DFT results

According to rev-vdW-DF2, the band of the O-H stretch of weakly hydrogen-bonded OH bonded to Si (one mode per cell) at the reacting site before the step O-SiH2I* + H2O → O-SiH2(OH)* + HI (earlier: SiH2I2 binds at O-H and loses I as HI) on α-cristobalite SiO2(101) with 4.9 single silanols per nm² (1.6 nm² cell) (remark: not checked against measurements) has an IR intensity per cell from the dynamic dipole normal to the surface of 150 km/mol.

At the DFT (PBEsol) level, the band of the symmetric N-C stretch of CH3 bonded to N (mixed with the rock of CH3 bonded to N; the higher in wavenumber of 2 such; one mode per cell) at the reacting site after the step SiMe2(NMe2)2 → SiMe2(NMe2)* + NMe2* on (0001)-oriented α-Al<sub>2</sub>O<sub>3</sub> with a bare surface (lateral cell size 1.4 nm²) (remark: not checked against measurements; other bonds also changed, which the equation doesn't show; the product may have lower forms) shows an IR intensity per cell from the dynamic dipole normal to the surface of 46 km/mol.

At the DFT (PBEsol) level, the band of the rock of NH2 bonded to Si (4 modes per cell) at the reacting site before the step N-H* + MoO2Cl2 → N-MoO2Cl* + HCl on silicon (100)-(2×1) surface with one NH<sub>2</sub> group and one hydrogen atom per dimer and the groups lined up on one side of the row (lateral cell size 1.2 nm²) (remark: not checked against measurements) shows an IR intensity per cell from the dynamic dipole normal to the surface of 0.0 km/mol.

At the rev-vdW-DF2 level, the band of the Si-N stretch of NH2 bonded to Si (one mode per cell) at the reacting site before the step N-MoCl4* + NH3 → N-MoCl3(NH2)* + HCl (earlier: MoCl5 binds at N-H and loses Cl as HCl; one surface proton had also moved) on (0001)-oriented β-Si<sub>3</sub>N<sub>4</sub> with 6.0 NH<sub>2</sub> and 6.0 NH surface species per nm² (lateral cell size 1.5 nm²) (remark: not checked against measurements) shows an IR intensity per cell from the dynamic dipole normal to the surface of 11 km/mol.